Within r²SCAN, a Ga atom (bonded to 4 O; 3.69 Å from the defect) at an O vacancy (charge +2; the missing O was bonded to 3 Ga; nearest metals Ga at 2.3 Å, Ga at 2.3 Å, Ga at 2.6 Å, Ga at 2.8 Å and Ga at 3.5 Å) in amorphous GaZnO_x (Ga/Zn = 5/1) (remark: such values missed their lab check; a learned potential made the glass) is found to have a ⁷¹Ga QCC (C_Q) of 7.7 MHz and a quadrupole asymmetry parameter η of 0.70.
Within ωB97M-V//ωB97X-D3(BJ), dissociative electron ionisation of an isolated SnH₃(OH) molecule into SnH₃⁺, neutral OH and 2 outgoing electrons (remark: not checked against measurements) is found to have an Eth (thermochemical, 0 K) of 11.38 eV.
Within r²SCAN, an O atom (bonded to 1 In and 2 Ga; 3.51 Å from the defect) at interstitial H (charge -1; as H on metal; nearest metals Zn at 1.7 Å, In at 2.1 Å, Zn at 2.9 Å, In at 2.9 Å and Ga at 3.3 Å) in reduced-density amorphous InGaZnO₄ (ρ = 4.75 g cm⁻³) (remark: not checked against measurements; a learned potential made the glass; usually not the lowest form at this charge; without the cell's charged background, about 0.2 eV higher per unit of positive charge; with the core hole its sign may differ) is found to have an O 1s binding energy shift without final-state effects, relative to the O average in the defect-free film of 0.12 eV and an O 1s binding energy shift in the initial-state approximation, relative to the same atom without the defect of -0.03 eV.
Within optB88-vdW//rev-vdW-DF2, the Cl-transfer step from adsorbed SiCl₄ to the W(110) surface, SiCl₄* → SiCl₃* + Cl* (remark: not checked against measurements) is found to have a ΔEr (each adsorbed species calculated separately) of -2.59 eV.
Within r2SCAN+rVV10//rev-vdW-DF2, the reaction 22 Mo(s) + MoO2(acac)2(g) → 10 Mo2C(s) + 3 MoO2(s) + 7 H2(g) (acac: acetylacetonate) (remark: this method missed its lab check, putting depositions too far uphill) is found to have an electronic energy of reaction of -9.15 eV, a reaction free energy at 200 °C with each gas at 1 bar of -13.51 eV, a reaction free energy at 300 °C with each gas at 1 bar of -14.02 eV and a reaction free energy at 400 °C with each gas at 1 bar of -14.58 eV.
A carbon substitutional on nitrogen (C_N) in Si₂N₂O (Cmc2₁) (charge-state-specific ground-state geometry) was studied in HSE (remark: the supercell may bias an open shell's anisotropy; not checked against measurements), where its rate of change of formation energy with (001) in-plane biaxial tensile strain at charge 0 equals -57 meV/% and its dE_f/dε (uniaxial stress ∥ [100], tensile ε > 0, q = 0) equals -8 meV/%.
The reaction O-H* + Hf(MeCp)2Me(OMe) → O-Hf(MeCp)2Me* + MeOH (Hf(MeCp)2Me(OMe) = methoxo(methyl)bis(methylcyclopentadienyl)hafnium) at a full inhibitor layer of acetic acid (bound by AcOH + OH* → C2H3O2* + H2O; 6.7 per nm²), less one molecule per cell, on amorphous HfO2 with 6.7 OH per nm² (1.19 nm² cell, gas at 10 Pa) was studied in transition-state theory on r2SCAN+rVV10 (remark: not checked against measurements; a surface atom is drawn up, over an unknown barrier; an unconfirmed saddle; one patch of a glass that a learned potential made; other bonds change too; with estimated vibrations), where its log10 of the net turnover frequency in s⁻¹ at 150 °C, neglecting competing reactions equals -12.4, its log10 of the net turnover frequency in s⁻¹ at 250 °C, neglecting competing reactions equals -10.8 and its log10 of the net turnover frequency in s⁻¹ at 350 °C, neglecting competing reactions equals -9.7.
Within r²SCAN, Ag self-diffusion along the Σ17 (410)[001] symmetric tilt grain boundary in fcc Ag (remark: this method missed its lab check; may depend on the cell's width) is found to have an activation energy in the easiest direction minus the bulk value of -1.24 eV.
Within LAK on r2SCAN geometries, an O atom (bonded to 1 Ga and 3 Zn; 3.36 Å from the defect) at interstitial H (charge -1; as a hydroxyl; nearest metals Zn at 2.5 Å, Ga at 2.5 Å, In at 2.6 Å, Zn at 2.6 Å and Zn at 2.9 Å) in amorphous In-Ga-Zn-O (In:Ga:Zn = 1:3:6) (remark: such values missed their lab check; a learned potential made the glass; metals trap two of the electrons, and in HSE06 such forms are almost never as stable as charge +1; includes a lasting rearrangement of the glass; the sign means little, as η is near 1) is found to have an oxygen-17 quadrupolar coupling C_Q of 1.69 MHz.
Mo at the Rh/β-Si₃N₄ coincidence phase boundary, (111) plane of Rh against (0001) plane of β-Si₃N₄ (solute substitution for Rh at a distance of 0.9 Å from the interface plane, one solute per 1.56 nm², 25:3 surface-cell coincidence, 30° rotation, strain on Si₃N₄ 2% and 2%) was studied in r²SCAN (remark: not checked against measurements; an idealized interface, with no sites tried inside the Si3N4), where its E_seg relative to a substitutional site in bulk Rh (negative if bound) equals -0.16 eV.
Within ωB97M(2)//PBE0-D3(BJ), the gas-phase reaction Si(iBu)F3 → SiHF3 + Me2C=CH2 (remark: not checked against measurements) is found to have a ΔH_rxn at 298 K of 123.9 kJ/mol.
the H interstitial near the SiO₂/4H-SiC(11̄00) interface (2.9 Å into the 4H-SiC from interface 1, bonded to 1 C + 1 Si at charge +1, bonded to 3 Si at charge -1) was studied in TASK (remark: one site in one model; shallow levels aren't counted; its depth differs with its charge), where its most stable defect charge state at the valence-band edge of 4H-SiC equals 1 e and its thermodynamically stable charge state with the Fermi level at the 4H-SiC CBM equals -1 e.
an isolated system of one neutral beryllium atom and one neutral arsenic atom (lowest state found, E(AB) − E(A) − E(B)) was studied in scalar-relativistic ωB97M-V (remark: not checked against measurements), where its pair potential V(r) at r = 0.1 Å equals 9245.6 eV, its pair potential V(r) at r = 0.125 Å equals 6418.3 eV, its pair potential V(r) at r = 0.15 Å equals 4646.2 eV, its pair potential V(r) at r = 0.2 Å equals 2641.6 eV, its pair potential V(r) at r = 0.25 Å equals 1639.0 eV and its pair potential V(r) at r = 0.3 Å equals 1094.8 eV.
gaseous SiFBr2 (name: dibromofluorosilyl radical) was studied in r2SCAN-D4//ωB97X-D3(BJ) (remark: not checked against measurements), where its vertical ionization potential equals 9.17 eV, its E(neutral) − E(anion) with both at the neutral equilibrium geometry equals 1.79 eV, its EA (adiabatic) equals 2.75 eV and its vertical electron detachment energy of the anion equals 3.49 eV.
Within binary-encounter-Bethe (BEB) theory on Hartree-Fock orbitals with an ωB97M-V threshold, gaseous SiMe3(Me-amd) (name: (N,N'-dimethylacetamidinato)trimethylsilane) (remark: not checked against measurements) is found to have a total electron impact ionisation cross-section at 50 eV of 24.4 Å², a total electron impact ionisation cross-section at 70 eV of 25.9 Å², a total electron impact ionisation cross-section at 100 eV of 25.3 Å², a total electron impact ionisation cross-section at 200 eV of 20.0 Å², a total electron impact ionisation cross-section at 500 eV of 11.7 Å² and a total electron impact ionisation cross-section at 1000 eV of 7.08 Å².
Within r2SCAN-D4//ωB97X-D3(BJ), the Cl-loss channel forming Y(SiH₃)Cl⁻ in DEA to gaseous Y(SiH₃)Cl₂ (remark: not checked against measurements) is found to have an Eth (thermochemical, 0 K) of 3.97 eV.